{"compound": "Mg6NiO8 (magnesium nickel oxide)", "space_group": "Fm-3m, cubic", "system": "neutral Li_i, 60 atoms per supercell", "method": "DFT (PBEsol)", "net magnetic moment of the simulation cell (spin only) [Bohr magnetons]": 1, "highest spin moment of any atom [Bohr magnetons]": 0.642}
{"compound": "zinc-blende CdS", "space_group": "F-43m", "system": "Cr substituting for Cd, 1 in 16", "method": "HSE06 hybrid DFT", "net magnetic moment of the simulation cell (spin only) [Bohr magnetons]": 4, "highest spin moment of any atom [Bohr magnetons]": 3.623}
{"compound": "wolframite-type InVO₄", "space_group": "No. 13", "system": "substitutional Er on the In site, 1 out of 4", "method": "r2SCAN meta-GGA", "net magnetic moment of the simulation cell (spin only) [Bohr magnetons]": 3, "highest spin moment of any atom [Bohr magnetons]": 2.926}
{"compound": "CuBiO2 (copper bismuth oxide)", "space_group": "P-1, triclinic", "system": "Ni_Cu (site 2 of 2), 1/6 substitution", "method": "r2SCAN+rVV10", "net magnetic moment of the simulation cell (spin only) [Bohr magnetons]": 1, "highest spin moment of any atom [Bohr magnetons]": 0.923}
{"compound": "Cd4FeOSe4", "space_group": "I-4", "system": "neutral H interstitial, 30-atom cell", "method": "HSE06 hybrid DFT", "net magnetic moment of the simulation cell (spin only) [Bohr magnetons]": 11.25, "highest spin moment of any atom [Bohr magnetons]": 3.509}
{"compound": "LiNbO3-type magnesium titanate", "system": "Ta_Ti, 1/8 substitution", "method": "BLYP", "net magnetic moment of the simulation cell (spin only) [Bohr magnetons]": 0.996, "highest spin moment of any atom [Bohr magnetons]": 0.166}
{"compound": "P2S7", "space_group": "P-1, triclinic", "system": "neutral V_P (site 1 of 2), 36 atoms per supercell", "method": "rVV10", "net magnetic moment of the simulation cell (spin only) [Bohr magnetons]": 1, "highest spin moment of any atom [Bohr magnetons]": 0.292}
{"compound": "Cd4MnSe4Te", "space_group": "I-4, tetragonal", "system": "P_Te, 1/4 substitution", "method": "r2SCAN+rVV10", "net magnetic moment of the simulation cell (spin only) [Bohr magnetons]": 19, "highest spin moment of any atom [Bohr magnetons]": 4.387}
{"compound": "ordered Ga0.75Al0.25N", "space_group": "I-42m, tetragonal", "system": "neutral V_Ga (site 2 of 2), 32 atoms per supercell", "method": "SCAN", "net magnetic moment of the simulation cell (spin only) [Bohr magnetons]": 1, "highest spin moment of any atom [Bohr magnetons]": 0.198}
{"compound": "Ta3Nb2CrC6", "space_group": "P3m1", "system": "Ni substituting for Cr, 1 in 4", "method": "r2SCAN+rVV10", "remark": "doubtful", "net magnetic moment of the simulation cell (spin only) [Bohr magnetons]": 8.234}
{"compound": "ordered Mg0.25Cd0.25Zn0.5O", "space_group": "Cmmm, orthorhombic", "system": "N_O (next to 2 Cd, 2 Mg and 2 Zn), 1/16 substitution", "method": "r2SCAN meta-GGA", "net magnetic moment of the simulation cell (spin only) [Bohr magnetons]": 1, "highest spin moment of any atom [Bohr magnetons]": 0.595}
{"compound": "CsCuS (cesium copper sulfide)", "space_group": "Cmcm, orthorhombic", "system": "neutral V_Cu, 36 atoms per supercell", "method": "DFT-LDA", "remark": "doubtful", "net magnetic moment of the simulation cell (spin only) [Bohr magnetons]": 0.072, "highest spin moment of any atom [Bohr magnetons]": 0.006}
{"compound": "ordered GaSe0.5S0.5", "system": "Bi_Se in a sheet, 1/8 substitution", "method": "DFT (PBEsol)", "remark": "doubtful: the moment doesn't fit the electron count, so bands are partly filled on this k-mesh", "net magnetic moment of the simulation cell (spin only) [Bohr magnetons]": 0.555, "highest spin moment of any atom [Bohr magnetons]": 0.121}
{"compound": "InGaAlAs3", "space_group": "C2", "system": "neutral Ga-on-As antisite (next to 2 Al, 1 Ga and 1 In), 36-atom cell", "method": "DFT (PBEsol)", "remark": "doubtful: the moment doesn't fit the electron count, so bands are partly filled on this k-mesh", "net magnetic moment of the simulation cell (spin only) [Bohr magnetons]": 0.667, "highest spin moment of any atom [Bohr magnetons]": 0.084}
{"compound": "Zn2PBr", "space_group": "I-42d, tetragonal", "system": "neutral V_Br, 32 atoms per supercell", "method": "HSE06 hybrid DFT", "remark": "doubtful", "net magnetic moment of the simulation cell (spin only) [Bohr magnetons]": 0.500, "highest spin moment of any atom [Bohr magnetons]": 0.021}
{"compound": "sinoite (disilicon dinitride oxide)", "system": "Ir_Si, 1/24 substitution", "method": "r2SCAN meta-GGA", "remark": "doubtful: the cell isn't fully relaxed", "net magnetic moment of the simulation cell (spin only) [Bohr magnetons]": 1, "highest spin moment of any atom [Bohr magnetons]": 0.433}
{"compound": "Cu2As2O7 (copper pyroarsenate)", "space_group": "C2/c, monoclinic", "system": "neutral V_O (site 3 of 4), 44 atoms per supercell", "method": "HSE06 hybrid DFT", "remark": "not the ground state; doubtful: two programs disagree under PBEsol", "net magnetic moment of the simulation cell (spin only) [Bohr magnetons]": 8}
{"compound": "BaLa2RuO6", "space_group": "R-3", "system": "neutral Ba-on-La antisite, 40-atom cell", "method": "r2SCAN meta-GGA", "net magnetic moment of the simulation cell (spin only) [Bohr magnetons]": 9, "highest spin moment of any atom [Bohr magnetons]": 1.794}
{"compound": "Cs2ScCoBr6 (cesium scandium cobalt bromide)", "space_group": "P-3m1, trigonal", "system": "neutral V_Cs, 30 atoms per supercell", "method": "AM05", "net magnetic moment of the simulation cell (spin only) [Bohr magnetons]": 7, "highest spin moment of any atom [Bohr magnetons]": 2.084}
{"compound": "MnHfAs2O8", "space_group": "I-4m2, tetragonal", "system": "neutral Mn_As (site 2 of 2), 36 atoms per supercell", "method": "r2SCAN meta-GGA", "remark": "not the ground state", "net magnetic moment of the simulation cell (spin only) [Bohr magnetons]": 17, "highest spin moment of any atom [Bohr magnetons]": 4.437}
{"compound": "brownmillerite dicalcium aluminate", "system": "W_Al (4-fold site), 1/8 substitution", "method": "r2SCAN meta-GGA", "net magnetic moment of the simulation cell (spin only) [Bohr magnetons]": 1}
{"compound": "ε-Fe5Al8", "system": "Pd_Al (12-fold site), 1/16 substitution", "method": "HSE06 hybrid DFT", "remark": "doubtful", "net magnetic moment of the simulation cell (spin only) [Bohr magnetons]": 20.23}
{"compound": "SrV2O6 (strontium metavanadate)", "space_group": "C2/m, monoclinic", "system": "K_Sr, 1/6 substitution", "method": "r2SCAN meta-GGA", "net magnetic moment of the simulation cell (spin only) [Bohr magnetons]": 1, "highest spin moment of any atom [Bohr magnetons]": 0.201}
{"compound": "KMgH9C2O10", "space_group": "P-1, triclinic", "system": "neutral Li_i, 46 atoms per supercell", "method": "DFT (PBEsol)", "net magnetic moment of the simulation cell (spin only) [Bohr magnetons]": 1, "highest spin moment of any atom [Bohr magnetons]": 0.248}
{"compound": "Mg2AgGaS4 (magnesium silver gallium sulfide)", "space_group": "I-42m, tetragonal", "system": "Cl_S, 1/16 substitution", "method": "r2SCAN meta-GGA", "remark": "doubtful: two programs disagree under PBEsol", "net magnetic moment of the simulation cell (spin only) [Bohr magnetons]": 0.997, "highest spin moment of any atom [Bohr magnetons]": 0.320}
{"compound": "ordered In0.5Ga0.5AlO3", "space_group": "R3m, rhombohedral", "system": "Pb_In, 1/4 substitution", "method": "HSE06 hybrid DFT", "remark": "doubtful", "net magnetic moment of the simulation cell (spin only) [Bohr magnetons]": 0.500, "highest spin moment of any atom [Bohr magnetons]": 0.151}
{"compound": "L12 Fe3Pt", "space_group": "Pm-3m, cubic", "system": "Pd_Fe, 1/24 substitution", "method": "r2SCAN meta-GGA", "remark": "doubtful", "net magnetic moment of the simulation cell (spin only) [Bohr magnetons]": 70.77}
{"compound": "ordered Cd0.5Zn0.5S0.75Se0.25", "space_group": "Fmm2, orthorhombic", "system": "As_S (site 2 of 2), 1/12 substitution", "method": "r2SCAN+D3(BJ)-ATM", "net magnetic moment of the simulation cell (spin only) [Bohr magnetons]": 1, "highest spin moment of any atom [Bohr magnetons]": 0.327}
{"compound": "LiH2OCl", "space_group": "Pmma, orthorhombic", "system": "N_O, 1/8 substitution", "method": "BLYP", "net magnetic moment of the simulation cell (spin only) [Bohr magnetons]": 1, "highest spin moment of any atom [Bohr magnetons]": 0.588}
{"compound": "Sr2SnS3Se", "space_group": "Ama2, orthorhombic", "system": "neutral H_i, 28 atoms per supercell", "method": "DFT-LDA", "net magnetic moment of the simulation cell (spin only) [Bohr magnetons]": 1, "highest spin moment of any atom [Bohr magnetons]": 0.235}
{"compound": "CsNaPH", "space_group": "P3m1", "system": "Ge substituting for P, 25% Ge", "method": "r2SCAN+D3(BJ)", "net magnetic moment of the simulation cell (spin only) [Bohr magnetons]": 1, "highest spin moment of any atom [Bohr magnetons]": 0.154}
{"compound": "CaAs2 (calcium arsenide)", "space_group": "Pnma, orthorhombic", "system": "Ge_As (7-fold site), 1/16 substitution", "method": "HSE06 hybrid DFT", "remark": "doubtful", "net magnetic moment of the simulation cell (spin only) [Bohr magnetons]": 0.000, "highest spin moment of any atom [Bohr magnetons]": 0.000}